Compound & Symmetry & System & Functional & Remark & Result \\
\hline
Cd$_2$Ge$_2$AsP$_3$ & C2 & lithium interstitial & a hydrogen-like model (on r2SCAN's band mass) & a hydrogen-like estimate & donor ionisation energy (E$_C$ − E$_D$) 0.01 eV; deepest defect energy level (above the VBM or below the CBM, whichever is closer) 0.01 eV \\
Ca$_2$SnO$_4$ & Pbam & titanium at the tin position & r2SCAN, against HSE06's band edges & - & donor ionisation energy (E$_C$ − E$_D$) 3.65 eV; acceptor level position above E$_v$ 4.42 eV; deepest defect energy level (above the VBM or below the CBM, whichever is closer) 0.85 eV \\
Cu$_2$ZnGeTeS$_3$ & Cm & niobium at the copper position & r2SCAN, against HSE06's band edges & - & donor ionisation energy (E$_C$ − E$_D$) 0.35 eV; acceptor level position above E$_v$ 0.78 eV; deepest defect energy level (above the VBM or below the CBM, whichever is closer) 0.51 eV; defect PL peak position 0.47 eV; classical capture barrier 0.40 eV \\
MgZn$_4$O$_5$ & P3m1 & thallium at the magnesium position & r2SCAN, against HSE06's band edges & - & donor ionisation energy (E$_C$ − E$_D$) 0.39 eV; acceptor level position above E$_v$ 2.58 eV; deepest defect energy level (above the VBM or below the CBM, whichever is closer) 0.39 eV \\